1. hexagonal IrRu in #187: DFT-r2SCAN a 2.718 Å, lattice parameter c 17.33 Å
2. V3MoO6 in R3, N substituting for O (site 2 of 2), 1 in 24: DFT-r2SCAN (remark: doubtful) a 4.960 Å, lattice parameter c 14.35 Å, average distance from the impurity site to the 4 nearest atoms 1.975 Å, ΔV/V (per-atom volumes) -0.246 %
3. Al4PAs3 in Pmn21, Ti substituting for Al (site 3 of 4), 1 in 16: DFT-r2SCAN a 4.000 Å, b-axis length 15.98 Å, lattice parameter c 5.619 Å, average distance from the impurity site to the 4 nearest atoms 2.476 Å, ΔV/V (per-atom volumes) 0.790 %
4. cubic NpCs$_2$Br$_6$ in #225, chlorine replacing bromine (Cl$_{\mathrm{Br}}$), 1 in 24: DFT-PBEsol (remark: not the ground state; doubtful: the cells may be in different spin or electronic states, so their differences needn't come from the stated change) a 10.97 Å, ΔV/V (per-atom volumes) 0.245 %
5. tetragonal PtFr$_2$H$_2$ in #139: DFT-r2SCAN a 4.520 Å, lattice parameter c 13.61 Å
6. tetragonal In$_3$NSb$_2$ in #119, tin replacing indium (Sn$_{\mathrm{In}}$) (next to 4 Sb), 1 in 15: DFT-r2SCAN a 4.275 Å, lattice parameter c 17.98 Å, average distance from the impurity site to the 4 nearest atoms 2.782 Å, ΔV/V (per-atom volumes) 0.333 %
7. Pt$_2$SnSe$_6$, indium replacing tin (In$_{\mathrm{Sn}}$) in a sheet, 1 in 4: DFT-r2SCAN a 6.489 Å, geometric thickness (center to center of the outermost atoms) 2.807 Å, average distance from the impurity site to the 6 nearest atoms 2.730 Å, relative variation of the area per atom 0.349 %
8. Ti3In2 in R-3m: DFT-PBEsol a 4.651 Å, lattice parameter c 14.64 Å, theoretical density 6.782 g/cm3, ⟨d$_{NN}$⟩ 2.843 Å, smallest interatomic separation 2.827 Å